Calculated properties

We ran transition-state theory on r²SCAN+rVV10 on the reaction Ru(acac)2(CO)2 → Ru(acac)2(CO)* + CO* (Ru(acac)2(CO)2 = bis(acetylacetonato)dicarbonylruthenium) at a full inhibitor layer of aniline (bound by aniline → C6H6N* + ½ H2; 1.9 per nm²), less one molecule per cell, on clean Ru(0001) surface (lateral cell area 1.57 nm², under 10 Pa of gas) (remark: not checked against measurements; with estimated vibrations) and found that its log10 of the site-normalized net reaction rate in s⁻¹ at 150 °C, with competing channels neglected is 4.1, its log10 of the site-normalized net reaction rate in s⁻¹ at 250 °C, with competing channels neglected is 3.9 and its log10 of the site-normalized net reaction rate in s⁻¹ at 350 °C, with competing channels neglected is 3.6. We ran rev-vdW-DF2 on CF/CoSi2(111), clean surface, Si-Co-Si trilayer termination (coverage 0.91 per nm², reacted: split into C (on Si) and F (on Si), 1 C-F bond opened) (remark: not checked against measurements; other products may be lower) and found that its energy of reactive adsorption from the gas phase, negative for exothermic adsorption is -5.69 eV. When the N adatom on the mixed Ni/Si-terminated NiSi(111) surface (axes b < a < c, 1.3 N atoms/nm², most stable site) is calculated with BEEF-vdW on rescaled rev-vdW-DF2 geometries (remark: the same calculation in rev-vdW-DF2 missed its lab check on pure metals), the adsorption energy of N relative to gas-phase NH3 − 3/2 H2 (negative = exothermic) is 0.20 eV. When Ru on C's site in C in Fd-3m is calculated with r²SCAN with HSE06 band edges (remark: such peaks were too low in GaN), the emission peak energy for radiative electron capture in charge state +1 is 4.87 eV. When a Zn atom (neighbours O at 1.88, 1.91, 2.08 and 2.39 Å; nearest metal Zn at 3.08 Å; 2.67 Å from the defect) at interstitial H (charge +1; as a hydroxyl; nearest metals Zn at 2.6 Å, Ga at 2.6 Å, Zn at 2.7 Å, In at 2.8 Å and In at 3.2 Å) in a-InGaZnO4 (cooling rate 3 K/ps) is calculated with LAK on r²SCAN geometries (remark: such values missed their lab check; a learned potential made the glass; includes a lasting rearrangement of the glass; the sign means little, as η is near 1), the ⁶⁷Zn quadrupole coupling constant (C_Q) is 44.5 MHz and the asymmetry parameter η of the electric field gradient tensor is 0.86. When gaseous SiCl(OEt) (name: chloro(ethoxo)silicon) is calculated with ωB97M-V without VV10//ωB97X-D3(BJ) (remark: not checked against measurements), the mean static electronic polarizability volume α′ is 10.8 Å³. We ran harmonic transition-state theory on RPBE//rev-vdW-DF2 on the reaction Al(iPr-amd)I2* → AlI2* + iPr-amd* on Al-terminated θ-CuAl2(001) (iPr-amd: N,N'-diisopropylacetamidinate) (remark: the saddle has no imaginary mode on a rigid slab; the surface itself rearranges; further bonds break past the saddle; the reactant is unbound in this method, so this means little) and found that its log10 k_f(200 °C) in s⁻¹ is 2.4, its log10 k_f(300 °C) in s⁻¹ is 4.4 and its log10 k_f(400 °C) in s⁻¹ is 5.7. When carbon at an interstitial site in beta-N4Si3 (ground-state configuration in each charge state) is calculated with DFT-r2SCAN (remark: the supercell may bias an open shell's anisotropy; not checked against measurements), the algebraically smallest eigenvalue of P_ij, the elastic dipole tensor, in the 0 charge state (positive if the crystal expands) is 3.4 eV, the P_2 (q = 0), elastic dipole tensor eigenvalue with P_1 ≤ P_2 ≤ P_3 (positive for expansion) is 8.2 eV and the maximum eigenvalue of the elastic dipole tensor P_ij for q = 0 (positive = expansive) is 12.5 eV.